Simulation summary

cubic RhH [Fm-3m, cubic]
functional: r2SCAN
energy of formation: 0.1 eV/atom

CdGeN2 [Pna21]
functional: r2SCAN
energy of formation: -0.1 eV/atom

tetragonal Li4NH [I41/a, tetragonal]
functional: r2SCAN
energy of formation: -0.5 eV/atom

orthorhombic Ra2MnO4 [Fmm2, orthorhombic]
functional: r2SCAN
energy of formation: -2.5 eV/atom

hexagonal ZrNbVB6 [P6mm, hexagonal]
functional: PBE
energy of formation: -0.8 eV/atom

tetragonal LiPrS2 [I41/amd, tetragonal]
functional: r2SCAN
energy of formation: -2.0 eV/atom

monoclinic ordered Hg0.8Cd0.2S [C2, monoclinic]
functional: r2SCAN
energy of formation: -0.3 eV/atom

orthorhombic Cs3TeI [Pnma, orthorhombic]
functional: PBE
energy of formation: -1.2 eV/atom

tetragonal ordered Rb0.5Na1.5O [P4/nmm, tetragonal]
functional: r2SCAN
energy of formation: -1.3 eV/atom

monoclinic Ba2Ca(BO3)2 [C2/m, monoclinic]
functional: r2SCAN+rVV10
energy of formation: -3.2 eV/atom

hexagonal NaSrP [P-62m, hexagonal]
functional: LAK
energy of formation: -1.0 eV/atom

orthorhombic BaCoO2 [Imma, orthorhombic]
functional: r2SCAN
energy of formation: -1.9 eV/atom